Formula; Space group; Case; Functional; Result; observed
Ag2SiSeS2; Cmc2_1; -; r2SCAN+rVV10; volume 22.1 Å³ per atom; -
B31 nickel monosilicide; -; -; r2SCAN meta-GGA; "shear modulus 92 GPa; Young's modulus 236 GPa"; NiSi (Pnma): Young's modulus = 132 GPa (average in polycrystalline thin film)
LaAsO; P21/m; -; HSE06 hybrid DFT; theoretical band gap 0.00 eV; -
BeGa2O4 (beryllium gallium oxide); Pnma; start: r²SCAN, carriers: holes; G0W0 from r2SCAN, with spin-orbit coupling where it matters, at 300 K; density-of-states mass of the holes by G0W0 1.56 mₑ; -
Na3W2O7; P42/mnm; (001) surface; r2SCAN+rVV10; surface energy 0.54 J/m²; -
ScHTe; P-6m2; -; HSE06 hybrid DFT; theoretical band gap 1.16 eV; -
Y3N2 (yttrium nitride); R-3m; -; r2SCAN+D4; net moment 0.00 μB per atom; -
Ra3Bi4O12 (radium bismuth oxide); Cmmm; -; GGA-PBEsol; energy of formation -1.61 eV per atom; -